Computed values

* TaCr2AlC2 (space group P63/mmc): DFT-HSE06 (remark: without LO-TO splitting) highest zone-center phonon 699 cm-1
* ordered Zr0.25Hf0.75Si0.75Ge0.25 (space group Pm, no. 6): PET-OMat-S (machine-learned potential) (remark: without LO-TO splitting) highest zone-center phonon 382 cm-1
* SrLaRu2Pb2 (space group P4mm): DFT-PBEsol (remark: without LO-TO splitting) highest zone-center phonon 182 cm-1
* FePdNi (space group Imm2, no. 44): EAM (force field) (remark: without LO-TO splitting) highest zone-center phonon 238 cm-1
* SbB3N4 (space group Cm, no. 8): PET-OMat-S (machine-learned potential) (remark: without LO-TO splitting) highest zone-center phonon 1348 cm-1
* Pt2Pd3Ni3 (space group Pmmm, no. 47): DFT-PBEsol (remark: without LO-TO splitting) highest zone-center phonon 251 cm-1
* HgF (space group I4/mmm, no. 139): rev-vdW-DF2 (remark: without LO-TO splitting) highest zone-center phonon 334 cm-1
* RbNaMoF6 (space group P312, no. 149): SevenNet-0 (machine-learned potential) (remark: without LO-TO splitting) highest zone-center phonon 541 cm-1
* YPb3 (space group Pm-3m): rev-vdW-DF2 (remark: without LO-TO splitting) highest zone-center phonon 113 cm-1
* HfFeSi (space group P4/nmm, no. 129): DFT-HSE06 (remark: without LO-TO splitting) highest zone-center phonon 421 cm-1
* Mn4Fe2PtNi3 (space group P4mm, no. 99): MACE-MPA-0 (machine-learned potential) (remark: without LO-TO splitting) highest zone-center phonon 221 cm-1
* FeCo2Ga (space group P4/mmm): DFT-PBEsol (remark: without LO-TO splitting) highest zone-center phonon 297 cm-1
* MgIn2P2 (space group P63/mmc): DFT-PBEsol (remark: without LO-TO splitting) highest zone-center phonon 286 cm-1
* Ti3MoRu3Co (space group P4mm, no. 99): DFT (LDA) (remark: doubtful; without LO-TO splitting) highest zone-center phonon 356 cm-1
* Bi2S2Se (space group R-3m): PET-OMAD-S+D3(BJ) (machine-learned potential) (remark: without LO-TO splitting) highest zone-center phonon 261 cm-1
* In5N3As2 (space group R3m, no. 160): PET-OMat-S (machine-learned potential) (remark: without LO-TO splitting) highest zone-center phonon 509 cm-1
* LiCd2GaTe4 (space group I-4, no. 82): DFT-r2SCAN (remark: without LO-TO splitting) highest zone-center phonon 331 cm-1
* Mg2La3In (space group Cmmm, no. 65): MACE-MPA-0 (machine-learned potential) (remark: without LO-TO splitting) highest zone-center phonon 194 cm-1
* Co3Pt4Cu5 (space group P3m1, no. 156): SevenNet-0 (machine-learned potential) (remark: without LO-TO splitting) highest zone-center phonon 245 cm-1
* C4H7I2NS2 (space group Cc), at 10 GPa: MACE-MPA-0+D3(BJ) (machine-learned potential) (remark: without LO-TO splitting) highest zone-center phonon 3130 cm-1
* CmCl3 (space group P63/m, no. 176), +3.6% shear, axes [11-20] and [1-100]: DFT-r2SCAN (remark: without LO-TO splitting) highest zone-center phonon 263 cm-1
* HgCd5S2Te4 (space group P3m1, no. 156): DFT-PBEsol (remark: without LO-TO splitting) highest zone-center phonon 269 cm-1
* MgMoF6 (space group P63/mmc, no. 194): PET-OMat-S (machine-learned potential) (remark: without LO-TO splitting) highest zone-center phonon 691 cm-1
* Ta8Si (space group I4/mmm, no. 139): DFT-PBEsol (remark: without LO-TO splitting) highest zone-center phonon 305 cm-1
* LuIn3C3 (space group P63/mmc, no. 194): PET-OMat-S (machine-learned potential) (remark: without LO-TO splitting) highest zone-center phonon 574 cm-1
* LaCo12 (space group I4/mmm, no. 139): PET-OMat-S (machine-learned potential) (remark: without LO-TO splitting) highest zone-center phonon 326 cm-1
* Ni2VTaO6 (space group R3, no. 146): SevenNet-l3i5 (machine-learned potential) (remark: without LO-TO splitting) highest zone-center phonon 724 cm-1
* Sc3Ni2Cd (space group P4/mmm, no. 123): DFT-HSE06 (remark: without LO-TO splitting) highest zone-center phonon 284 cm-1
* In2MnZnF6 (space group Fm-3m, no. 225): DFT-PBEsol (remark: without LO-TO splitting) highest zone-center phonon 460 cm-1
* MoCr4Al (space group F-43m, no. 216): DFT-PBEsol (remark: without LO-TO splitting) highest zone-center phonon 427 cm-1
* m-HfO2, -0.75% isotropic strain within the (001) plane: DFT-PBEsol (remark: without LO-TO splitting) highest zone-center phonon 783 cm-1 [observed: unstrained HfO2 (monoclinic, P21/c): highest zone-centre phonon = 774 cm⁻¹ (highest Raman-active mode, Raman spectroscopy)]
* W4Pd (space group Fmmm): EAM (force field) (remark: without LO-TO splitting) highest zone-center phonon 227 cm-1